Calculated properties

Calculations on Y2Cu2Ga (Cmmm) with r2SCAN yield a calculated band gap E_g of 0.00 eV.
With HSE06+D3, we obtain for ordered In0.5Ga0.5S0.25Se0.75 (Pm) ((001)-plane biaxial strain: -3.6%, cell clamped out of plane) a calculated band gap E_g of 2.13 eV.